When a cobalt substitutional on zirconium (Co_Zr) in orthorhombic zirconium tungstate phosphate is calculated with HSE06 (remark: further charges may be stable), the (3-/2-) triple acceptor level above the valence band is 5.12 eV and the (3-/2-) triple acceptor level below the conduction band is 0.15 eV. When the (011) surface of KDy(SO4)2·H2O (P21/c) (ending in H over 2 O (out of O2H), half a plane of K2O2H2, H (out of O2H) and O) is calculated with r2SCAN, the surface formation energy is 0.32 J m-2. We ran r2SCAN on the (331) surface of BiAlO4 (Cmmm) (ending in O over BiAlO2) and found that its WF is 6.33 eV. We ran r2SCAN on a random alloy of Bi1.5La0.5O2Te (I4/mmm) and found that its average Bi–O nearest-neighbor distance is 2.33 Å and its average La–O nearest-neighbor distance is 2.42 Å. When rubidium cadmium tribromide(001) surface (#62) (outermost layer Br, subsurface Cd, from the bulk band edges) is calculated with HSE06, the E_vac − E_VBM is 7.73 eV. When an aluminum substitutional on gallium paired with a magnesium substitutional on gallium (Al_Ga–Mg_Ga) in wurtzite gallium(III) nitride (#186) is calculated with r2SCAN, the lowest energy found at a separation of 4.5 Å relative to the nearest-neighbor pair (charge state -1) is 0.02 eV. We ran HSE06 on Zn2Sc2O5(11-20) surface (#160) (outermost layer Zn2Sc2O5, subsurface Zn2Sc2O5, from the bulk band edges) and found that its electron affinity (EA) is 1.85 eV. When a fluorine substitutional on oxygen paired with a titanium substitutional on magnesium (F_O–Ti_Mg) in periclase (magnesia) is calculated with HSE06, the pair binding energy for (F_O–Ti_Mg)^{3+} from F_O^{+} + Ti_Mg^{2+} (energy cost of separating the pair) is -1.21 eV, the pair binding energy for (F_O–Ti_Mg)^{2+} from F_O^{+} + Ti_Mg^{+} (energy cost of separating the pair) is -0.69 eV, the pair binding energy for (F_O–Ti_Mg)^{+} from F_O^{+} + Ti_Mg^{0} (energy cost of separating the pair) is 0.01 eV and the pair binding energy for (F_O–Ti_Mg)^{0} from F_O^{+} + Ti_Mg^{0} + e⁻ (energy cost of separating the pair) is 0.32 eV. When a scandium substitutional on hafnium paired with a strontium substitutional on hafnium (Sc_Hf–Sr_Hf) in hafnium dioxide (#29) is calculated with PBE0 (remark: the host may rearrange around Sc_Hf–Sr_Hf(+1); the host may rearrange around Sr_Hf(+1)), the pair binding energy for (Sc_Hf–Sr_Hf)^{+} from Sc_Hf^{0} + Sr_Hf^{+} (energy cost of separating the pair) is 0.71 eV. When a random alloy of Ge0.625V0.375S (Pnma) is calculated with r2SCAN+rVV10, the mean absolute spin magnetic moment within V atomic spheres is 2.40 μ_B. We ran r2SCAN+rVV10 with HSE06 band edges on a vacant praseodymium site (Va_Pr) in praseodymium oxide bromide (#129) and found that its number of unpaired electrons outside 4f shells in charge state +3 is 0.00, its number of unpaired electrons outside 4f shells in charge state +2 is 1, its number of unpaired electrons outside 4f shells in charge state +1 is 0.00, its number of unpaired electrons outside 4f shells in charge state -2 is 1 and its number of unpaired electrons outside 4f shells in charge state -3 is 0.00. We ran r2SCAN on Ni2CoSe4(20-1) surface (#12) (outermost layer Se, subsurface Ni) and found that its direction-averaged surface stress (tensile positive) is 2.0 N/m.